Simulation summary

FePd2RuSc4 [P4/mmm, no. 123] | LDA (remark: doubtful: it includes the strain energy of another functional's geometry) | energy of mixing from Sc2RuPd and Sc2FePd in the P4/mmm structure: 5.936 meV/atom